Simulation summary

[ωB97M-V/SMD//B3LYP-D4] hydrolysis of the In–As bond in the InAs cluster model InCl2(H2O)-AsH2 by H2O in aqueous solution, hydrolytic cleavage in neat water with 3 additional explicit waters (remark: this method missed its lab check; the change with temperature is unreliable; the metal has fewer neighbors than in many solids, so may react far more easily than its film; the metal may hold too few waters; ωB97M-V's barriers on metals are below measured ones): overall free-energy barrier ΔG‡ (80 °C, largest climb from the reactants or any earlier minimum) = 102.1 kJ mol⁻¹, base-10 logarithm of the per-bond Eyring rate (s⁻¹) in neat water at 80 °C = -2.2, overall free-energy barrier ΔG‡ (160 °C, largest climb from the reactants or any earlier minimum) = 116.6 kJ mol⁻¹, base-10 logarithm of the per-bond Eyring rate (s⁻¹) in neat water at 160 °C = -1.1
[ωB97M-V/SMD//B3LYP-D4] hydrolysis of the Si–Sn bond in the SiGeSn cluster model SiF3-SnH3 by H2O in aqueous solution, 3 additional explicit water molecules, pure water, associative mechanism (remark: this method missed its lab check; the change with temperature is unreliable): overall free-energy barrier ΔG‡ (80 °C, largest climb from the reactants or any earlier minimum) = 64.8 kJ mol⁻¹, base-10 logarithm of the per-bond Eyring rate (s⁻¹) in neat water at 80 °C = 3.3, overall free-energy barrier ΔG‡ (160 °C, largest climb from the reactants or any earlier minimum) = 78.9 kJ mol⁻¹, base-10 logarithm of the per-bond Eyring rate (s⁻¹) in neat water at 160 °C = 3.4